DFT results

compound; space group; functional; G_Hill [GPa]; Hill Young's modulus E_H [GPa]; elastic stiffness coefficient c11 [GPa]; elastic stiffness coefficient c12 [GPa]; elastic stiffness coefficient c13 [GPa]; elastic stiffness coefficient c33 [GPa]
tetragonal Sr3PbSe4; P4/mmm; SevenNet-0 (machine-learned potential); 20.57; 52.90; 67.58; 36.73; 18.79; 86.11